First-principles data

Within DFT (r2SCAN), TaVMn2 (Fm-3m) is found to have a density ρ of 10.98 g cm⁻³, a decomposition energy (negative if stable) of 91 meV/atom, a cohesive energy per atom of 4.86 eV per atom and a density of states at the Fermi level of 0.27 per eV per atom.

Ga1 O2 Sc1 (P21/m) was studied in DFT (r2SCAN), where its density ρ equals 4.14 g cm⁻³ and its cohesive energy per atom equals 5.73 eV per atom.

Co3 Fe3 Pt2 (R-3m) was studied in DFT (r2SCAN), where its density ρ equals 12.12 g cm⁻³, its decomposition energy (negative if stable) equals 92 meV/atom, its cohesive energy per atom equals 5.11 eV per atom and its density of states at the Fermi level equals 0.62 per eV per atom.

Within DFT (r2SCAN), N6 Ta3 Y1 (I4/mmm) is found to have a density ρ of 9.26 g cm⁻³, a decomposition energy (negative if stable) of 272 meV/atom, a cohesive energy per atom of 6.84 eV per atom and a density of states at the Fermi level of 0.14 per eV per atom.

Within DFT (PBEsol), Lu3GaC (Pm-3m) is found to have a density ρ of 10.02 g cm⁻³, a decomposition energy (negative if stable) of -73 meV/atom and a density of states at the Fermi level of 0.10 per eV per atom.

Cu1 P2 Pd1 V1 (Pmn21) was studied in r2SCAN+rVV10, where its density ρ equals 6.78 g cm⁻³, its decomposition energy (negative if stable) equals 51 meV/atom, its cohesive energy per atom equals 4.64 eV per atom and its density of states at the Fermi level equals 0.39 per eV per atom.

Nb1 Sn1 (Immm) (no spin) was studied in DFT (r2SCAN), where its density ρ equals 8.58 g cm⁻³, its cohesive energy per atom equals 4.91 eV per atom and its density of states at the Fermi level equals 0.602 per eV per atom.

Cu3 In1 Zn3 (P4/nmm) was studied in DFT (r2SCAN), where its density ρ equals 8.32 g cm⁻³, its decomposition energy (negative if stable) equals 31 meV/atom, its cohesive energy per atom equals 2.72 eV per atom and its density of states at the Fermi level equals 0.26 per eV per atom.

Within r2SCAN+rVV10, Fe3 Pd2 Sb10 (P21212) is found to have a density ρ of 8.25 g cm⁻³, a decomposition energy (negative if stable) of 37 meV/atom, a cohesive energy per atom of 3.56 eV per atom and a density of states at the Fermi level of 0.19 per eV per atom.

Within DFT (r2SCAN), As3 Cu2 Sr1 Ta1 (P42/mnm) is found to have a density ρ of 6.80 g cm⁻³, a cohesive energy per atom of 4.28 eV per atom and a density of states at the Fermi level of 0.011 per eV per atom.

Within DFT (r2SCAN), As4 La1 Na1 Os1 Ru3 (P2) is found to have a density ρ of 8.43 g cm⁻³, a decomposition energy (negative if stable) of 84 meV/atom, a cohesive energy per atom of 4.92 eV per atom and a density of states at the Fermi level of 0.37 per eV per atom.

As measured, Hg2 Pt1 (P4/mmm) has a density of 15.6 g/cm³ (Hg2 Pt1 type, tetragonal, calculated from lattice parameters). Within DFT (r2SCAN), Hg2 Pt1 (P4/mmm) is found to have a density ρ of 14.77 g cm⁻³, a decomposition energy (negative if stable) of 19 meV/atom, a cohesive energy per atom of 2.31 eV per atom and a density of states at the Fermi level of 0.30 per eV per atom.

Cu2MgGeSe4 (Pmn21) was studied in r2SCAN+rVV10, where its density ρ equals 5.02 g cm⁻³ and its cohesive energy per atom equals 3.68 eV per atom.

Li4 Mo1 O4 (Cmcm) was studied in DFT (r2SCAN), where its density ρ equals 3.39 g cm⁻³, its decomposition energy (negative if stable) equals 139 meV/atom and its cohesive energy per atom equals 4.60 eV per atom.

Within DFT (r2SCAN), C1 Mo3 Ta3 (P4/mmm) is found to have a density ρ of 13.12 g cm⁻³, a decomposition energy (negative if stable) of 120 meV/atom, a cohesive energy per atom of 7.17 eV per atom and a density of states at the Fermi level of 0.38 per eV per atom.

Within r2SCAN+U, Ca1 Cu1 Fe1 La1 O5 (P4mm) is found to have a density ρ of 5.74 g cm⁻³ and a decomposition energy (negative if stable) of 88 meV/atom.